Calculated properties

crystal, method, computed largest Eg near the Fermi energy [eV], computed energy gap between occupied and unoccupied states [eV], experimental value
zircon-type HfSiO4, M06, 7.984, 7.984, HfSiO4 (amorphous): band gap 6.0 eV